{"compound": "B2NP", "space_group": "R3m", "system": "Ga replacing B (Ga_B) (next to 1 N), substituted fraction x = 1/26", "method": "PBEsol", "substitution energy [eV]": 4.35}
{"compound": "ordered CdTe0.5Se0.5", "space_group": "P-4m2", "system": "Ga replacing Cd (Ga_Cd), substituted fraction x = 1/16", "method": "PBE", "remark": "doubtful", "substitution energy [eV]": 0.68}
{"compound": "W2Se3Te", "space_group": "P3m1", "system": "Bi substituting for Te, 1 in 4", "method": "MACE-MPA-0+D3(BJ) (machine-learned potential)", "substitution energy [eV]": 0.53}
{"compound": "HfAu2", "space_group": "I4/mmm", "system": "V substituting for Hf, 1 in 9", "method": "PBEsol", "substitution energy [eV]": 2.05}
{"compound": "Mg2ZnO3", "space_group": "P-3m1", "system": "Ga replacing Zn (Ga_Zn), substituted fraction x = 1/4", "method": "PBEsol", "substitution energy [eV]": 1.37}
{"compound": "GeTiO4", "space_group": "P-421m", "system": "Nb replacing Ti (Nb_Ti), substituted fraction x = 1/4", "method": "r2SCAN", "remark": "doubtful", "substitution energy [eV]": 1.61}
{"compound": "ordered Mg0.5Cd0.5Te", "space_group": "P-4m2", "system": "S replacing Te (S_Te), substituted fraction x = 1/16", "method": "LDA", "remark": "doubtful: it includes the strain energy of another functional's geometry", "substitution energy [eV]": -0.72}
{"compound": "In2AsSb", "space_group": "P3m1", "system": "Te substituting for Sb (site 1 of 3), 1 in 9", "method": "r²SCAN+D3(BJ)-ATM", "remark": "doubtful: it includes the strain energy of another functional's geometry", "substitution energy [eV]": -0.15}
{"compound": "In3GaTeSe3", "space_group": "P3m1", "system": "Si substituting for Ga, 1 in 4", "method": "MACE-MPA-0+D3(BJ) (machine-learned potential)", "substitution energy [eV]": 0.89}
{"compound": "ordered Ba0.5Sr0.5ZrO3", "space_group": "I-42m", "system": "Ta replacing Zr (Ta_Zr), substituted fraction x = 1/8", "method": "r²SCAN+D3(BJ)-ATM", "substitution energy [eV]": 2.50}
{"compound": "beta-Si3N4", "space_group": "P63/m", "system": "O substituting for N (site 1 of 2), 1 in 16", "method": "PBE+D3(BJ)", "substitution energy [eV]": 1.23}
{"compound": "ordered In0.75Ga0.25N", "space_group": "P3m1", "system": "S replacing N (S_N) (site 4 of 4), substituted fraction x = 1/16", "method": "PBEsol", "substitution energy [eV]": 0.24}
{"compound": "YAl2Ge2", "space_group": "P-3m1", "system": "Bi replacing Ge (Bi_Ge), substituted fraction x = 1/12", "method": "PBEsol", "remark": "doubtful: it includes the strain energy of another functional's geometry", "substitution energy [eV]": 1.39}
{"compound": "Zr3Si5C8", "space_group": "P-4", "system": "Sb substituting for Si (site 4 of 4), 1 in 10", "method": "PBEsol", "remark": "doubtful: it includes the strain energy of another functional's geometry", "substitution energy [eV]": 2.30}
{"compound": "Ga2NP", "space_group": "P3m1", "system": "S replacing N (S_N), substituted fraction x = 1/9", "method": "PBEsol+D3(BJ)", "remark": "doubtful: it includes the strain energy of another functional's geometry", "substitution energy [eV]": -1.09}
{"compound": "In5AlP2As4", "space_group": "Pm", "system": "Te replacing As (Te_As) (site 2 of 4), substituted fraction x = 1/8", "method": "r2SCAN", "remark": "doubtful", "substitution energy [eV]": 0.83}
{"compound": "ordered Cd0.5Zn0.5Te", "space_group": "#160", "system": "B at the Zn position, 1 in 7", "method": "PET-OMAD-S (machine-learned potential)", "substitution energy [eV]": 2.83}
{"compound": "AuCu3-type ScPd3", "system": "Sn replacing Pd (Sn_Pd), substituted fraction x = 1/24", "method": "PBEsol", "remark": "doubtful", "substitution energy [eV]": -1.26}
{"compound": "4H-Ge", "space_group": "P63/mmc", "system": "substitutional B (B_Ge) (site 2 of 2), substituted fraction x = 1/32", "method": "PBE", "substitution energy [eV]": 1.09}
{"compound": "NbMoN2", "space_group": "P3m1", "system": "Ta replacing Nb (Ta_Nb) (site 2 of 2), substituted fraction x = 1/8", "method": "r2SCAN", "substitution energy [eV]": 0.18}
{"compound": "ordered Hf0.25Zr0.25Ti0.5O2", "space_group": "Pmm2", "system": "vanadium replacing Ti (site 1 of 2), substituted fraction x = 1/4", "method": "PBE", "substitution energy [eV]": 2.47}
{"compound": "Nb2InC MAX phase", "space_group": "P63/mmc", "system": "B replacing C (B_C), substituted fraction x = 1/8", "method": "PET-OMat-S (machine-learned potential)", "substitution energy [eV]": 0.23}
{"compound": "ordered Ga0.5Al1.5O3", "space_group": "P1", "system": "Si replacing Al (Si_Al) (site 2 of 3), substituted fraction x = 1/9", "method": "rSCAN", "remark": "doubtful: it includes the strain energy of another functional's geometry", "substitution energy [eV]": 4.31}
{"compound": "cuprostibite (Cu2Sb)", "system": "Ga replacing Sb (Ga_Sb), substituted fraction x = 1/8", "method": "r²SCAN+SOC", "remark": "doubtful: it includes the strain energy of another functional's geometry", "substitution energy [eV]": 0.11}
{"compound": "Mo", "space_group": "Im-3m", "system": "Cr substituting for Mo, 1 in 32", "method": "PBE", "substitution energy [eV]": 0.33}
{"compound": "molybdenite (MoS2)", "space_group": "P63/mmc", "system": "P replacing S (P_S), doped at 1 in 16, biaxially strained by +1% in the (0001) plane", "method": "PBE+D3(BJ)", "substitution energy [eV]": 1.70}
{"compound": "Cs2ClBr", "space_group": "P4/mmm", "system": "S substituting for Br, under +1.2% of biaxial strain in the (001) plane, 1 in 8", "method": "PBEsol", "substitution energy [eV]": 3.24}
{"compound": "CdPbSTe", "space_group": "R3m", "system": "Al replacing Pb (Al_Pb), substituted fraction x = 1/7", "method": "r2SCAN", "remark": "doubtful", "substitution energy [eV]": 0.05}
{"compound": "ordered AgAl0.5Ga0.5Te2", "space_group": "I-4", "system": "Si replacing Al (Si_Al), substituted fraction x = 1/4", "method": "PBE", "substitution energy [eV]": 1.83}
{"compound": "TiMoN2", "space_group": "P3m1", "system": "In replacing Mo (In_Mo) (site 2 of 2), substituted fraction x = 1/8", "method": "LAK", "remark": "doubtful: it includes the strain energy of another functional's geometry", "substitution energy [eV]": 2.97}
{"compound": "Sn2SeS3", "space_group": "R-3m", "system": "Te substituting for S, 1 in 12", "method": "optB88-vdW", "remark": "doubtful: it includes the strain energy of another functional's geometry", "substitution energy [eV]": 0.91}
{"compound": "AlGaNP", "space_group": "R3m", "system": "Se replacing P (Se_P), substituted fraction x = 1/7", "method": "PBEsol", "substitution energy [eV]": -0.32}